First-principles data

Y6IrS4 [Cmcm] by r2SCAN → Fermi-level density of states 0.41 per eV per atom
WFe2Ni [I-4m2] by r2SCAN → imaginary part of the interband dielectric function at 3 eV 30, imaginary part of the interband dielectric function at 5 eV 11
Fe2RuI8 [C2/m], 99Ru Mössbauer spectrum by r²SCAN+rVV10 → Ru isomer shift δ (vs. Ru metal) -0.84 mm/s, e²qQ for Ru -0.43 mm/s, Vzz(Ru) -5.52 ×10²¹ V/m², EFG asymmetry parameter η at the Ru site 0.61
Pb3RaF8 [#139] by HSE06 → computed Eg^dir 5.86 eV, computed band gap including spin-orbit coupling 5.34 eV, computed minimum direct band gap with spin-orbit coupling 5.48 eV
PtCo2Se4 [#227] by r2SCAN → average Bader charge of Co 0.53 e, average Bader charge of Pt -0.06 e, average Bader charge of Se -0.25 e
Pd8Sb2Se [C2/m] by r2SCAN → reflectance (λ = 450 nm) 46 %, reflectance (λ = 550 nm) 49 %, reflectance (λ = 633 nm) 52 %, reflectance (λ = 650 nm) 53 %
GaRh4Ca2Ge3 [#115] by r2SCAN → reflectance (λ = 450 nm) 52 %, reflectance (λ = 550 nm) 55 %, reflectance (λ = 633 nm) 63 %, reflectance (λ = 650 nm) 64 %
Pt5Co4 [#139] by r2SCAN → Vzz(Co) -2.13 ×10²¹ V/m², EFG asymmetry parameter η at the Co site 0.69, modulus of the cobalt nuclear quadrupole coupling e²Qq/h 21.6 MHz, maximum cobalt nuclear quadrupole resonance (NQR) frequency 4.40 MHz
Ga2Pd3Ba [#191] by r2SCAN → real part ε1 of the complex permittivity for 633 nm light -8.4, imaginary part of the dielectric function at 633 nm 13
Al4ZrHf [#216] by r2SCAN → E_f -0.56 eV atom⁻¹
In5AgZr6 [#65] by r2SCAN → intraband plasma frequency 3.90 eV, Fermi-surface rms average of vF 4.21 ×10⁵ m/s, product of electrical resistivity ρ and carrier mean free path λ 14.6 ×10⁻¹⁶ Ω m², minimum plasma energy ħω_p 2.59 eV, maximum plasma frequency 4.54 eV, figure of merit ρλ along the optimal transport axis 11.1 ×10⁻¹⁶ Ω m²
AgRuAs [#129] by r2SCAN → ρλ along the worst axis 74.6 ×10⁻¹⁶ Ω m²
FeCu3S4 [#215] by r2SCAN → CIELAB lightness L* 61, a* (CIELAB colour) 12, CIE b* 8, chroma in the CIE L*a*b* colour space 15
CaHf4S8 [R-3m] by r2SCAN → CIELAB lightness L* 50, a* (CIELAB colour) 1, CIE b* -20, chroma in the CIE L*a*b* colour space 20
MoTa4S8 [#164] by r²SCAN+rVV10 → E_f -1.09 eV atom⁻¹
GaCuI2Br2 [#1] by r²SCAN+rVV10 → E_f -0.60 eV atom⁻¹
Sc2Ag3In3 [Pmmm] by r2SCAN → mean atoms-in-molecules (AIM) basin volume for Sc 12.3 Å^3, mean atoms-in-molecules (AIM) basin volume for Ag 22.5 Å^3, mean atoms-in-molecules (AIM) basin volume for In 23.8 Å^3
PdRh5Fe2 [#139] by r2SCAN → Fe 3d orbital occupancy per atom 6.4, barycentre of the filled part of the Fe 3d band referenced to the Fermi energy -3.56 eV, Rh 4d orbital occupancy per atom 8.3, barycentre of the filled part of the Rh 4d band referenced to the Fermi energy -2.69 eV, Pd 4d orbital occupancy per atom 9.2, barycentre of the filled part of the Pd 4d band referenced to the Fermi energy -3.64 eV
ScCl5 [#10] by r2SCAN → bandgap (r2SCAN, SOC not included) 2.61 eV
Ba5Ge2Si [I4/mcm] by r2SCAN → mean atoms-in-molecules (AIM) basin volume for Ba 33.7 Å^3, mean atoms-in-molecules (AIM) basin volume for Ge 39.7 Å^3, mean atoms-in-molecules (AIM) basin volume for Si 55.7 Å^3
Mg4Sr2Ge3Si [#115] by r2SCAN → Sr-4d N(EF) per eV per Sr atom 0.14, Ge-4s N(EF) per eV per Ge atom 0.018, Ge-4p N(EF) per eV per Ge atom 0.50, Si-3p N(EF) per eV per Si atom 0.37
Sn2GaCoTe [#123], tin-119 Mössbauer spectra by r2SCAN → isomer shift at Sn nuclei (CaSnO3 or SnO2 standard) 2.71 mm/s, quadrupolar splitting for Sn 4.23 mm/s, Vzz(Sn) -51.0 ×10²¹ V/m², EFG asymmetry parameter η at the Sn site 0.08
Ni5Ca [#191] by r2SCAN → local magnetic moment on Ca -0.05 Bohr magnetons
SbSiSe3 [#148] by r²SCAN+rVV10 shifted to the HSE06 gap → RI at 589 nm (polarization ⊥ c) 4.78, refractive index along the c axis at 589 nm 3.67